With MACE-MPA-0 (machine-learned potential), we obtain for Sc$_2$GaAlO$_6$ (Cm, No. 8) a V/N of 12 Å3/atom.
With DFT-PBEsol, we obtain for TiTa$_6$ (R$\bar{3}$, No. 148) (+2.25% biaxial strain in the (0001) plane, other dimensions held) a DOS near E$_F$ (about ±0.2 eV) of 1.573 states/eV per atom and a mean in-plane stress σ$_∥$ (positive = tensile) of 8.498 GPa.
With DFT-PBE, we obtain for B2 MgLu a DOS near E$_F$ (about ±0.2 eV) of 1.102 states/eV per atom and a Fermi velocity averaged over the Fermi surface of 3.876 10⁵ m/s.
With DFT-PBEsol, we obtain for Ni$_3$Ag$_3$Sn$_2$ (Pm, No. 6) a formation energy of 0.1 eV per atom.
Calculations on CsRbCa$_2$Cl$_6$ (P4/mmm, No. 123) with HSE06@PBE yield a computed minimum direct band gap of 6.829 eV.
Calculations on TaSiC2 (P-4m2) with DFT-PBE (remark: without LO-TO splitting) yield a highest-frequency Γ mode without LO–TO splitting of 693 cm-1.
With DFT-PBEsol, we obtain for CoAgSi$_2$ (Pmn2$_1$, No. 31) a D$_{calc}$ of 6.746 g cm⁻³, an average nearest-neighbor distance of 2.334 Å, a lattice constant a of 3.186 Å, a b of 5.667 Å, a length of lattice vector c of 6.080 Å and a mean distance between the silicon site and the 8 closest atoms of 2.517 Å.
With MACE-MPA-0+D3(BJ) (machine-learned potential), we obtain for CaMgPBr (R3m, No. 160) an elastic tensor component C$_{11}$ of 89.31 GPa, an elastic tensor component C$_{12}$ of 37.03 GPa, an elastic tensor component C$_{13}$ of 24.66 GPa, an elastic tensor component C$_{33}$ of 70.16 GPa and an elastic tensor component C$_{44}$ of 3.27 GPa.